At the r2SCAN level, HfTiBi (Pnma) shows a lattice constant a of 7.288 Å, a lattice constant b of 3.854 Å, a lattice constant c of 9.133 Å, a density of 11.27 g/cm³, a mean distance to the nearest neighbour of 2.873 Å and a shortest distance between two atoms of 2.818 Å. According to r2SCAN, Cr substituting for V in A15 V3Si (Pm-3n) (4.17% Cr) has a lattice constant a of 4.669 Å and a change in volume per atom of -0.574 %.